{"compound": "the gas-phase ion-pair formation e⁻ + NbO(OH)3 → Nb(OH)3⁺ + O⁻ + e⁻", "method": "CCSD(T)//ωB97X-D3(BJ)", "remark": "not checked against measurements", "thermochemical onset at 0 K [eV]": 12.87}
{"compound": "gas-phase dissociative electron attachment e⁻ + Zr(MeCp)2Me(OMe) → Zr(MeCp)Me(OMe)⁻ + MeCp", "method": "B2GP-PLYP-D3(BJ)//ωB97X-D3(BJ)", "remark": "not checked against measurements", "thermochemical onset at 0 K [eV]": 3.88}
{"compound": "dissociation of an isolated RuCl₄ molecule into RuCl₃ and Cl⁻ upon capture of a free electron", "method": "r²SCAN-D4//ωB97X-D3(BJ)", "remark": "not checked against measurements; a ground state's spin is unsure", "thermochemical onset at 0 K [eV]": -0.96}
{"compound": "gas-phase ion-pair formation e⁻ + pyrrolidine → C4H8N⁺ (SMILES [CH]1CCCN1) + H⁻ + e⁻", "method": "r²SCAN-D4//ωB97X-D3(BJ)", "remark": "not checked against measurements", "thermochemical onset at 0 K [eV]": 8.30}
{"compound": "the gas-phase dissociative ionization e⁻ + [MgF2]2 → MgF2⁺ + MgF2 + 2 e⁻", "method": "B2GP-PLYP-D3(BJ)//ωB97X-D3(BJ)", "remark": "not checked against measurements", "thermochemical onset at 0 K [eV]": 15.47}
{"compound": "the gas-phase dissociative electron attachment e⁻ + IrH(PF3)4 → Ir(PF3)4 + H⁻", "method": "ωB97M-V//ωB97X-D3(BJ)", "remark": "not checked against measurements", "thermochemical onset at 0 K [eV]": 2.88}
{"compound": "gas-phase ion-pair dissociation e⁻ + SbH₂ → SbH⁺ + H⁻ + e⁻", "method": "B2GP-PLYP-D3(BJ)//ωB97X-D3(BJ)", "remark": "not checked against measurements", "thermochemical onset at 0 K [eV]": 10.61}
{"compound": "e + GeH₃I → H + GeH₂I+ + 2e (dissociative ionization, gas phase)", "method": "PBE0-D3(BJ)//ωB97X-D3(BJ)", "remark": "not checked against measurements", "thermochemical onset at 0 K [eV]": 11.01}
{"compound": "gas-phase dissociative electron attachment e⁻ + Si(vinyl)Cl2 → SiCl2 + C2H3⁻", "method": "PBE0-D3(BJ)//ωB97X-D3(BJ)", "remark": "not checked against measurements", "thermochemical onset at 0 K [eV]": 1.98}
{"compound": "the gas-phase ion-pair formation e⁻ + HfCp2Me2 → HfCpMe2⁺ + Cp⁻ + e⁻", "method": "r²SCAN-D4//ωB97X-D3(BJ)", "remark": "not checked against measurements", "thermochemical onset at 0 K [eV]": 8.53}
{"compound": "the gas-phase dissociative ionization e⁻ + AlCl2(SMe) → AlCl2⁺ + SMe + 2 e⁻", "method": "ωB97M-V//ωB97X-D3(BJ)", "remark": "not checked against measurements", "thermochemical onset at 0 K [eV]": 11.56}
{"compound": "gas-phase EI fragmentation pathway NiOF + e⁻ → NiO + F⁺ + 2e⁻", "method": "PBE0-D3(BJ)//ωB97X-D3(BJ)", "remark": "not checked against measurements; the double hybrid and the other functionals disagree", "thermochemical onset at 0 K [eV]": 21.97}
{"compound": "the gas-phase dissociative ionization e⁻ + IrMeCl → IrMe + Cl⁺ + 2 e⁻", "method": "PBE0-D3(BJ)//ωB97X-D3(BJ)", "remark": "not checked against measurements; a ground state's spin is unsure", "thermochemical onset at 0 K [eV]": 16.38}
{"compound": "gas-phase reaction e + GeF(NH₂)₃ → NH₂⁺ + GeF(NH₂)₂ + 2e", "method": "CCSD(T)//ωB97X-D3(BJ)", "remark": "not checked against measurements", "thermochemical onset at 0 K [eV]": 15.02}
{"compound": "gas-phase ion-pair formation e⁻ + Hf(OMe)4(AsH3) → Hf(OMe)4⁻ + AsH3⁺ + e⁻", "method": "ωB97M-V//ωB97X-D3(BJ)", "remark": "not checked against measurements", "thermochemical onset at 0 K [eV]": 10.55}
{"compound": "gas-phase EI fragmentation pathway HfHF + e⁻ → HfF + H⁺ + 2e⁻", "method": "ωB97M-V//ωB97X-D3(BJ)", "remark": "not checked against measurements; spin-contaminated", "thermochemical onset at 0 K [eV]": 16.09}
{"compound": "gas-phase ion-pair dissociation e⁻ + SF₄ → SF₃⁺ + F⁻ + e⁻", "method": "ωB97M-V//ωB97X-D3(BJ)", "remark": "not checked against measurements", "thermochemical onset at 0 K [eV]": 8.99}
{"compound": "dissociative attachment process e + MoOBr₃ → O + MoBr₃⁻ in the gas phase", "method": "B2GP-PLYP-D3(BJ)//ωB97X-D3(BJ)", "remark": "not checked against measurements", "thermochemical onset at 0 K [eV]": 3.85}
{"compound": "the gas-phase ion-pair formation e⁻ + SiF3 → SiF2⁺ + F⁻ + e⁻", "method": "B2GP-PLYP-D3(BJ)//ωB97X-D3(BJ)", "remark": "not checked against measurements", "thermochemical onset at 0 K [eV]": 11.80}
{"compound": "gas-phase reaction e + GaH₃(AsH₃) → AsH₃⁺ + GaH₃ + 2e", "method": "CCSD(T)//ωB97X-D3(BJ)", "remark": "not checked against measurements", "thermochemical onset at 0 K [eV]": 10.05}
{"compound": "the gas-phase dissociative electron attachment e⁻ + SnMeF2 → SnMeF⁻ + F", "method": "CCSD(T)//ωB97X-D3(BJ)", "remark": "not checked against measurements", "thermochemical onset at 0 K [eV]": 2.65}
{"compound": "gas-phase EI fragmentation pathway CClBr + e⁻ → CBr + Cl⁺ + 2e⁻", "method": "ωB97M-V//ωB97X-D3(BJ)", "thermochemical onset at 0 K [eV]": 16.42}
{"compound": "the gas-phase ion-pair formation e⁻ + TaHF2 → TaF2⁺ + H⁻ + e⁻", "method": "B2GP-PLYP-D3(BJ)//ωB97X-D3(BJ)", "remark": "not checked against measurements; a ground state's spin is unsure", "thermochemical onset at 0 K [eV]": 10.63}
{"compound": "gas-phase dissociative electron attachment e⁻ + Ir(allyl)2 → Ir(allyl) + allyl⁻", "method": "B2GP-PLYP-D3(BJ)//ωB97X-D3(BJ)", "remark": "not checked against measurements", "thermochemical onset at 0 K [eV]": 3.12}
{"compound": "gas-phase EI fragmentation pathway IrH₂Cl + e⁻ → IrHCl + H⁺ + 2e⁻", "method": "ωB97M-V//ωB97X-D3(BJ)", "remark": "not checked against measurements", "thermochemical onset at 0 K [eV]": 16.48}
{"compound": "gas-phase reaction e + In(SH)₃ → SH⁺ + In(SH)₂ + 2e", "method": "CCSD(T)//ωB97X-D3(BJ)", "remark": "not checked against measurements", "thermochemical onset at 0 K [eV]": 13.41}
{"compound": "dissociative attachment process e + GeHF₂ → H + GeF₂⁻ in the gas phase", "method": "B2GP-PLYP-D3(BJ)//ωB97X-D3(BJ)", "remark": "not checked against measurements", "thermochemical onset at 0 K [eV]": 0.24}
{"compound": "e + CH₂ClI → I + CH₂Cl+ + 2e (dissociative ionization, gas phase)", "method": "r²SCAN-D4//ωB97X-D3(BJ)", "thermochemical onset at 0 K [eV]": 10.87}
{"compound": "the gas-phase dissociative ionization e⁻ + SiCl3 → SiCl2⁺ + Cl + 2 e⁻", "method": "ωB97M-V//ωB97X-D3(BJ)", "remark": "not checked against measurements", "thermochemical onset at 0 K [eV]": 12.33}
{"compound": "the gas-phase dissociative electron attachment e⁻ + SiBrI2 → SiBrI⁻ + I", "method": "CCSD(T)//ωB97X-D3(BJ)", "remark": "not checked against measurements", "thermochemical onset at 0 K [eV]": -0.22}
{"compound": "loss of neutral OAc on electron ionization of gas-phase Co(OAc) to leave Co⁺ and 2 free electrons", "method": "PBE0-D3(BJ)//ωB97X-D3(BJ)", "remark": "not checked against measurements", "thermochemical onset at 0 K [eV]": 11.23}
{"compound": "gas-phase dissociative ionization e⁻ + EtSH → CH2CH2SH⁺ (rearranged) + H + 2 e⁻", "system": "parent molecule: ethanethiol", "method": "B2GP-PLYP-D3(BJ)//ωB97X-D3(BJ)", "remark": "not checked against measurements", "thermochemical onset at 0 K [eV]": 10.88}